First-principles data

clean (111) surface of palladium, surface Pd atom (bonded to 9 Pd, and to C of the adsorbate; 0.1 Å above the adsorbate-free surface's top heavy atom) beside the adsorbed product of the step ZnEt2 → ZnEt* + Et*, 0.95 nm⁻² coverage by PBEsol ΔSCF on r2SCAN+rVV10 geometries (remark: its lab check passed, but had no case like this; the product may have lower forms) -> Pd 3d5/2 BE (vs. E_F, one-point calibration to experiment) 335.83 eV, ΔBE(Pd 3d5/2) vs. the substrate peak 0.74 eV